Computed values

Within AM05, neutral Pt on the Cu site (PtCu) (site 5 of 5) in Pt4NiCu11 (space group Fmmm) (32-atom cell, chemical potentials of the pure elements) (remark: doubtful: it includes the strain energy of another functional's geometry) is found to have an energy of formation of 0.1 eV.
Within mTASK, Mg5MnS6 (space group C2/m) is found to have a largest single-site spin moment (m_max) of 4.620 Bohr magnetons.
Within DFT-HSE06, the (110) facet of AuSnBi (space group F-43m) (slab thickness = 9.7 Å) (remark: doubtful: it includes the strain energy of another functional's geometry) is found to have a surface energy of 0.4 J/m^2.
The (100) facet of FePd3 (space group I4/mmm) (slab thickness = 5.8 Å) was studied in DFT-HSE06, where its work function equals 4.6 eV.
Within PET-OMat-S (machine-learned potential), neutral Te on the Zn site (TeZn) (next to 2 S and 2 Te) in Zn3STe2 (space group C222) (24-atom cell, chemical potentials of the pure elements) is found to have an energy of formation of 2.1 eV.
The (100) facet of CsPb2Cl5 (space group Immm) (slab thickness = 6.5 Å) was studied in HLE16, where its VBM depth below vacuum equals 7.6 eV.
Within DD-r2SCANH, Ca3SiN3 (space group R-3) is found to have a theoretical band gap of 1.3 eV.
Within DFT-PBEsol, FrAuI2Cl (space group I4/mmm) (remark: doubtful) is found to have an ε∞ (isotropic average) of 15.41 and a long-wavelength index of refraction (isotropic average) of 3.925.